With r2SCAN, intrinsic part, bands filled at 300 K, we obtain for Ta8WOsSb2 (Pmm2) a σSH (r2SCAN, spin ∥ spin current) of 116 ħ/e S/cm and a spin Hall conductivity (r2SCAN) of -1288 ħ/e S/cm.